Calculated properties

r2SCAN gives an In atom (bonded to 5 O; to 6 O without the defect; 3.02 Å from the defect) at an O vacancy (charge 0; the missing O was bonded to 4 In; nearest metals In at 1.9 Å, In at 2.1 Å, In at 2.3 Å, In at 3.0 Å and Ga at 3.2 Å) in amorphous In-Ga-O with In:Ga = 3:1 (remark: such values missed their lab check, which had only other elements; a learned potential made the glass; it may ionize in a larger cell) a QCC C_Q for In-115 of -307 MHz and an EFG asymmetry parameter η of 0.82.
r2SCAN with semicore states gives an In atom (bonded to 5 O at 2.06 to 2.20 Å) in low-density amorphous InGaZnO4 (4.75 g/cm³) (defect-free, melt-quenched sample 5) (remark: such values missed their lab check, which had only other elements; a learned potential made the glass; the sign means little, as η is near 1) a QCC C_Q for In-115 of 196 MHz.
r2SCAN gives an In atom (bonded to 5 O at 2.05 to 2.28 Å) in amorphous oxide with a metal composition of In:Ga:Zn = 2:3:1 (defect-free, melt-quenched sample 2) (remark: such values missed their lab check, which had only other elements; a learned potential made the glass) a QCC C_Q for In-115 of -205 MHz and an EFG asymmetry parameter η of 0.66.
HSE06 on r2SCAN geometries gives an In atom (bonded to 6 O; to 5 O without the defect; 3.08 Å from the defect) at interstitial H (charge +1; as a hydroxyl; nearest metals In at 2.5 Å, In at 2.6 Å, Zn at 2.8 Å, In at 3.1 Å and Ga at 3.3 Å) in amorphous oxide with a metal composition of In:Ga:Zn = 10:1:1 (remark: such values missed their lab check, which had only other elements; a learned potential made the glass; the sign means little, as η is near 1) a QCC C_Q for In-115 of 248 MHz.
HSE06 on r2SCAN geometries predicts that an In atom (bonded to 6 O; 3.67 Å from the defect) at an O vacancy holding one H (charge +1; as H on metal; the missing O was bonded to 2 In, 1 Ga and 1 Zn; nearest metals In at 2.1 Å, Zn at 2.2 Å, In at 2.2 Å, Ga at 2.5 Å and Zn at 3.0 Å) in amorphous oxide with a metal composition of In:Ga:Zn = 2:1:1 (remark: such values missed their lab check, which had only other elements; a learned potential made the glass) has a QCC C_Q for In-115 of -274 MHz.
r2SCAN predicts that an In atom (bonded to 5 O; 3.34 Å from the defect) at an O vacancy (charge 0; the missing O was bonded to 2 In and 2 Zn; nearest metals In at 1.4 Å, Zn at 1.8 Å, Zn at 2.6 Å, In at 2.6 Å and Zn at 3.1 Å) in amorphous In-Ga-Zn oxide (In:Ga:Zn = 5:1:3) (remark: such values missed their lab check, which had only other elements; a learned potential made the glass) has a QCC C_Q for In-115 of 218 MHz and an EFG asymmetry parameter η of 0.88.
HSE06 on r2SCAN geometries gives an In atom (bonded to 5 O; 2.63 Å from the defect) at interstitial H (charge +1; as a hydroxyl; nearest metals Ga at 2.6 Å, In at 2.6 Å, In at 2.6 Å, In at 3.0 Å and Zn at 3.2 Å) in amorphous oxide with a metal composition of In:Ga:Zn = 3:1:1 (remark: such values missed their lab check, which had only other elements; a learned potential made the glass) a QCC C_Q for In-115 of 255 MHz.
HSE06 on r2SCAN geometries predicts that an In atom (bonded to 5 O at 2.06 to 2.23 Å) in amorphous oxide with a metal composition of In:Ga:Zn = 3:1:2 (defect-free, melt-quenched sample 3) (remark: such values missed their lab check, which had only other elements; a learned potential made the glass) has a QCC C_Q for In-115 of 202 MHz.
r2SCAN with semicore states gives an In atom (bonded to 6 O at 2.10 to 2.31 Å) in amorphous oxide with a metal composition of In:Ga:Zn = 4:2:3 (defect-free, melt-quenched sample 1) (remark: such values missed their lab check, which had only other elements; a learned potential made the glass) a QCC C_Q for In-115 of 164 MHz.
LAK on r2SCAN geometries predicts that an In atom (with a share of the trapped electrons; neighbours O at 2.18, 2.19, 2.31 and 2.32 Å; nearest metal In at 2.89 Å; 3.76 Å from the defect) at interstitial H (charge -1; as a hydroxyl; nearest metals Ga at 2.3 Å, Zn at 2.4 Å, Zn at 2.5 Å, Zn at 2.5 Å and In at 3.1 Å) in amorphous In-Ga-Zn oxide (In:Ga:Zn = 1:1:2) (remark: such values missed their lab check, which had only other elements; a learned potential made the glass; it may ionize in a larger cell; metals trap two of the electrons, and in HSE06 such forms are almost never as stable as charge +1) has a QCC C_Q for In-115 of -292 MHz and an EFG asymmetry parameter η of 0.14.
HSE06 on r2SCAN geometries predicts that an In atom (bonded to 5 O at 2.06 to 2.24 Å) in a-In2O3 (defect-free, melt-quenched sample 2) (remark: such values missed their lab check, which had only other elements; a learned potential made the glass) has a QCC C_Q for In-115 of 189 MHz.
r2SCAN with semicore states predicts that an In atom (bonded to 6 O at 2.13 to 2.37 Å) in amorphous In-Zn-O with In:Zn = 1:1 (defect-free, melt-quenched sample 3) (remark: such values missed their lab check, which had only other elements; a learned potential made the glass) has a QCC C_Q for In-115 of 242 MHz.